According to HISS, an O vacancy near the interface of nitrided SiO2 on 4H-SiC(11-20) (2-coordinated site (all Si) in amorphous SiO2, 2.0 Å away from interface 1) (remark: one site in one model; one charge is only metastable; the same calculation in HSE06 missed its lab check) has a transition level above valence band of 4H-SiC (+1/0) of -0.54 eV.